Compound, Symmetry, Theory, Result
KTlAl₂Cl₈, #148, r2SCAN shifted to the HSE06 gap + spin-orbit coupling, index of refraction at 589 nm for light polarized perpendicular to the c-axis 1.71; refractive index for 589 nm light polarised parallel to the c-axis 1.72
Na2NdDyS4, P2/m, r2SCAN shifted to the HSE06 gap, "refractive index along c* at a wavelength of 589 nm 2.24; n (E ∥ b, λ = 589 nm) 2.39; refractive index na at 589 nm 2.40"
La₃CuGeS₇, #173, r2SCAN shifted to the HSE06 gap, index of refraction at 589 nm for light polarized perpendicular to the c-axis 2.71; refractive index for 589 nm light polarised parallel to the c-axis 2.62
Sr4CaAu2O8, I4/mmm, r2SCAN shifted to the HSE06 gap, index of refraction at 589 nm for light polarized perpendicular to the c-axis 2.24; refractive index for 589 nm light polarised parallel to the c-axis 1.98
SrHfSi₂O₇, #5, r2SCAN shifted to the HSE06 gap, "n (λ = 589 nm, E at 5° to c) 1.72; n (E ∥ b, λ = 589 nm) 1.75; refractive index at 589 nm nearly parallel to a* 1.77"
C8H10N2O4, P-1, r2SCAN+rVV10 shifted to the HSE06 gap, "refractive index at 589 nm in a direction 29° from the a axis 1.51; n (λ = 589 nm, E at 35° to c) 1.83; n (λ = 589 nm, E at 20° to b) 1.87"
K₂MgSnS₄, #82, r2SCAN+rVV10 shifted to the HSE06 gap, index of refraction at 589 nm for light polarized perpendicular to the c-axis 2.15; refractive index for 589 nm light polarised parallel to the c-axis 2.05
Gd₂PoS₂, #164, r2SCAN+rVV10 shifted to the HSE06 gap, index of refraction at 589 nm for light polarized perpendicular to the c-axis 3.04; refractive index for 589 nm light polarised parallel to the c-axis 3.01
Ba₂LaBiO₆, #12, r2SCAN shifted to the HSE06 gap, "n (E ∥ b, λ = 589 nm) 2.08; refractive index at 589 nm in a direction 24° from the a axis 2.09; n (λ = 589 nm, E at 11° to c) 2.11"
Dy(OH)2Br, P21/m, r2SCAN+rVV10 shifted to the HSE06 gap, "refractive index at 589 nm nearly parallel to a* 1.87; n (E ∥ b, λ = 589 nm) 1.94; n (λ = 589 nm, E at 4° to c) 1.96"
CaLaON, #123, r2SCAN shifted to the HSE06 gap, index of refraction at 589 nm for light polarized perpendicular to the c-axis 2.57; refractive index for 589 nm light polarised parallel to the c-axis 2.23
beta-CdUO₄, -, r2SCAN shifted to the HSE06 gap + spin-orbit coupling, "refractive index na at 589 nm 2.21; n (E ∥ b, λ = 589 nm) 1.99; refractive index for 589 nm light polarised parallel to the c-axis 2.29"
BaHfGeO₅, #15, r2SCAN shifted to the HSE06 gap, "refractive index at 589 nm nearly parallel to a* 1.84; n (E ∥ b, λ = 589 nm) 1.88; n (λ = 589 nm, E at 10° to c) 1.90"
Ba(N₃)₂, #11, r2SCAN shifted to the HSE06 gap, "n (E ∥ b, λ = 589 nm) 1.56; refractive index at 589 nm in a direction 45° from the a axis 2.03; n (λ = 589 nm, E at 36° to c) 2.14"
AgAlGeTe₄, #82, r2SCAN+rVV10 shifted to the HSE06 gap, index of refraction at 589 nm for light polarized perpendicular to the c-axis 4.24; refractive index for 589 nm light polarised parallel to the c-axis 4.28
C₁₀H₁₂O₃, #4, r2SCAN+rVV10 shifted to the HSE06 gap, "refractive index at 589 nm nearly parallel to a* 1.64; n (E ∥ b, λ = 589 nm) 1.75; n (λ = 589 nm, E at 8° to c) 1.79"